r2SCAN+rVV10 run on KLa4Ti12Bi18 intermetallic (Fmm2, no. 42) finished: formation energy from the elements = -0.54 eV/atom
DFT-r2SCAN run on VCaSiO4 (Pnma, no. 62) finished: highest magnetic moment on any atom = 2.23 Bohr magnetons, saturation magnetic polarisation J_s = 0.00 T, energy advantage of parallel spin alignment over the best alternative arrangement = -45 meV per magnetic atom
r2SCAN+U run on NaNi2Al2Ge2SbO12 (R3) (remark: the magnetic order is undecided) finished: magnetic moment = 0.20 Bohr magnetons per atom
DFT-r2SCAN run on scandium zirconium germanide Sc2ZrGe3 (Pnma, no. 62), (010)-oriented surface finished: γ_surf = 1.13 J/m²
DFT-r2SCAN run on YKSiS4 (P21, no. 4) finished: formation energy from the elements = -1.65 eV/atom
DFT-HSE06 run on Sn10RhGe4SbO32 (Fmm2, no. 42) finished: computed band gap in the presence of spin-orbit coupling = 1.94 eV, theoretical density = 6.83 g cm⁻³, E_hull (compound itself excluded from the hull) = 36 meV per atom
r2SCAN+U+rVV10 run on Mn2TiSi4O12 (P-1) finished: formation energy from the elements = -2.86 eV/atom
the study of adsorption in BEEF-vdW (on RPBE's structures) run on L12 Mn3Ge (Pm-3m), (111) surface finished: σ_BEEF-vdW(ΔE_ads(H)) = 0.15 eV, σ_BEEF-vdW(ΔE_ads(N)) = 0.34 eV, BEEF-vdW error estimate for the adsorption energy of hydrogen relative to that of nitrogen = 0.23 eV
DFT-r2SCAN run on ScIrZn (Cmcm), (021) surface finished: work function Φ = 3.45 eV
DFT-r2SCAN run on lithium thallium tin bromide Li6TlSn8Br24 (C2, no. 5), (100)-oriented surface finished: γ_surf = 0.05 J/m²
learned potential, on a structure that it relaxed and DFT didn't run on ZrMg2Ba12As8Te4 (P2, no. 3), (100)-oriented surface finished: O adsorption energy from a machine-learned potential (geometry optimized with that potential, not DFT) = -0.01 eV, S adsorption energy from a machine-learned potential (geometry optimized with that potential, not DFT) = -1.40 eV, adsorption energy of O relative to that of S from a machine-learned potential, on a structure relaxed with that potential rather than DFT = 1.39 eV
DFT-r2SCAN run on rubidium hafnium nitride RbHf6N7 (P3m1, no. 156) finished: theoretical density = 11.65 g cm⁻³, E_hull (compound itself excluded from the hull) = 21 meV per atom, cohesive energy of the solid = 6.92 eV/atom, density of states at the Fermi energy = 0.11 per eV per atom
r2SCAN+rVV10 run on NaSrBi6 intermetallic (Fm-3m, no. 225) finished: bulk modulus K = 47 GPa
DFT-HSE06 run on Cd15Hg11Te20Se6 (R3m, no. 160) finished: computed direct band gap = 0.73 eV
DFT-HSE06 run on SrSi2S5 (R-3c, no. 167) finished: computed energy gap = 3.79 eV
DFT-r2SCAN run on beryllium gallium vanadium oxide BeGaVO4 (Pnma, no. 62) finished: bulk modulus K = 217 GPa
DFT-r2SCAN run on mercury nickel oxide Hg2Ni2O7 (Fd-3m, no. 227) finished: shear modulus = 72 GPa, Young's modulus = 192 GPa
r2SCAN+rVV10 run on AlP (aluminum monophosphide) (P42/mnm, no. 136) finished: bulk modulus K = 83 GPa [observed: AlP (F-43m): bulk modulus 95 GPa]
RPA, on RPBE's structures run on Ta4Ir5Ga (P2/m), (001) surface, sites: 1 finished: H adsorption energy (RPA) = -0.38 eV
DFT-r2SCAN run on Zr2VRe3 intermetallic (R-3m, no. 166) finished: theoretical density = 12.80 g cm⁻³, E_hull (compound itself excluded from the hull) = -26 meV per atom, cohesive energy of the solid = 6.88 eV/atom, density of states at the Fermi energy = 0.69 per eV per atom
DFT-r2SCAN run on calcium palladium arsenide CaPdAs (I41md, no. 109), (112)-oriented surface (remark: on the Pd side of (112), next to Pd) finished: r²SCAN barrier height ΔE‡ for dissociating adsorbed H2 = 0.00 eV, H2 dissociation TS energy (r2SCAN) = -0.13 eV
DFT-r2SCAN run on TaNb4S4 (I4/m), (310) surface finished: γ_surf = 1.04 J/m²
DFT-r2SCAN run on Na2V2As2O (I4/mmm) finished: cell volume per atom = 17.2 Å³/atom
DFT-r2SCAN run on RhPdP (Pnma), (101) surface finished: γ_surf = 1.49 J/m²
r2SCANh run on Ba4Zr3O12Te (R3m, no. 160) finished: computed band gap in the presence of spin-orbit coupling = 3.36 eV, theoretical density = 6.25 g cm⁻³, E_hull (compound itself excluded from the hull) = 75 meV per atom
r2SCAN+rVV10 run on PbSe2O5 (lead diselenite) (P21/c, no. 14) finished: theoretical density = 6.05 g cm⁻³, E_hull (compound itself excluded from the hull) = -18 meV per atom, cohesive energy of the solid = 3.87 eV/atom [observed: PbSe2O5 (monoclinic): density 5.93 g/cm³ (X-ray diffraction)]
DFT-r2SCAN run on nickel aluminum sulfide NiAl2S3 (Cmc21, no. 36) finished: formation energy from the elements = -0.85 eV/atom
r2SCAN+rVV10 run on Cu2PtAl (I-4m2), (112) surface finished: γ_surf = 1.78 J/m²
HSE06+D3 run on TlIn2O6H3 (Pmn21, no. 31) finished: formation energy from the elements = -1.27 eV/atom
r2SCAN+rVV10 run on In2LiS3Cl (P4332, no. 212) finished: cell volume per atom = 22.2 Å³/atom
r2SCAN+rVV10 run on lanthanum gallium nitride La4GaN5 (Cmc21, no. 36) finished: theoretical density = 6.68 g cm⁻³, E_hull (compound itself excluded from the hull) = 78 meV per atom, cohesive energy of the solid = 5.75 eV/atom
r2SCAN+rVV10 run on barium indium selenide Ba2In2Se5 (Pbca, no. 61) finished: shear modulus = 17 GPa, Young's modulus = 44 GPa